DFT results

| Crystal | System | Theory | Remark | Result |
|---|---|---|---|---|
| an O vacancy near the interface of HfO2/SiO2 on Si(001) (model 2) | 0.1 Å into the amorphous SiO2 from interface 3, the second interface of SiO2 with HfO2, at a site bonded to 1 Hf + 1 Si | DFT-r2SCAN | one site in one model; a nearby site is lower; a lower state of another sort isn't counted; includes a wider rearrangement of the stack; not converged with the cell's size; the same calculation in HSE06 missed its lab check | ε(+2/0) − E_VBM, Si 0.26 eV |
| As on the Ga site near the interface of Al₂O₃ on As-terminated GaAs(001) | 5.2 Å into the GaAs from interface 2, lower As-terminated (001) GaAs surface against Al₂O₃, 4 As nearest neighbours | DFT-r2SCAN | one site in one model; the same calculation in HSE06 missed its lab check | +2/+1 trap level above the GaAs valence band edge 0.06 eV; +1/0 trap level above the GaAs valence band edge 0.39 eV |
| 4H-carborundum | C interstitial paired with a Si antisite on the C site, 4H polytype, charge +1, spin 1/2, on the quasi-cubic site of C, about Cs symmetry, nucleus: Si with 1 C at 1.90 Å and 4 Si at 2.18 to 2.33 Å, part of the defect, 1.9 Å from the atom with the most spin | r²SCAN on HSE06 geometries | this charge is never the stable one; the isotropic part lacks core polarization | ²⁹Si a_iso 23.9 MHz; anisotropic HF interaction constant b for ²⁹Si (defined by A∥ = a + 2b) -2.56 MHz |
| polar orthorhombic (Pca21) Hf₀.₅Zr₀.₅O₂ with Mg on 6.25% of the cation sites and compensating vacancies on 3.12% of the O sites | film orientation (001), +2% biaxial strain, single quasi-random Hf₁₅Zr₁₅Mg₂O₆₂ supercell, lowest unconstrained path located for switching 32 formula units | HSE06 on r²SCAN+rVV10 geometries | not checked against measurements | polarization switching barrier 17.5 meV per formula unit |